DFT results

* tetragonal Ba2Pt3AgSn4 in #115: r2SCAN meta-GGA calculated band gap E_g 0.0 eV
* monoclinic Tl2SrUS4 in #10: HSE06 hybrid DFT calculated band gap E_g 2.0 eV
* monoclinic NiNb4C2S4 in #10: r2SCAN meta-GGA calculated band gap E_g 0.0 eV
* monoclinic CsRbSnTeS2 in #12: HSE06 hybrid DFT calculated band gap E_g 2.5 eV
* RbYMo2O8 in P-3m1: HSE06 hybrid DFT calculated band gap E_g 5.5 eV
* hexagonal Ba3LaIr2O9 in #194: r2SCAN meta-GGA calculated band gap E_g 0.0 eV
* orthorhombic Ca2RhIrSb2 in #72: r2SCAN meta-GGA calculated band gap E_g 0.0 eV
* Ag2PdAlF6 in P-1: HSE06 hybrid DFT calculated band gap E_g 2.5 eV